First-principles data

compound	symmetry	case	method	result
Co2NiSn2S2	C2/m	+1% uniaxial strain along [001]	DFT-PBEsol	maximum first-shell S–neighbour separation r$_{max}$ 2.151 Å; mean lateral strain ε$_{lat}$ -0.269 %
half-Heusler LiZnAs	F-43m	-	rSCAN	ν$_{VRH}$ 0.194; polycrystalline longitudinal sound velocity 5.097 km s⁻¹; transverse elastic wave velocity in the polycrystal 3.140 km s⁻¹; Debye temperature Θ$_D$ from the average sound velocity 399.7 K